DFT results

According to r²SCAN, Sr2AsBr (R-3m, no. 166) (+3.6% equibiaxial strain in (0001)) has an energy relative to the unstrained cell of 16.94 meV/atom and a mean in-plane stress, positive in tension of 2.180 GPa.

At the PBEsol level, RbLaIn2I6 (R3, no. 146) shows a hole mass (harmonic mean over directions) of 0.658 m_e, a shear modulus (Hill average) of 2.02 GPa, a Young's modulus (Hill average) of 5.71 GPa, an elastic constant C11 of 15.00 GPa, an elastic constant C12 of 12.56 GPa and an elastic constant C13 of 8.55 GPa.